DFT results

- Ag7Au2PdSn2 (Cm, no. 8): MS-PBEl (remark: doubtful: it includes the strain energy of another functional's geometry) excess enthalpy over a mechanical mixture of Amm2 AuAg4Sn and Amm2 AuPd4Sn -19.08 meV/atom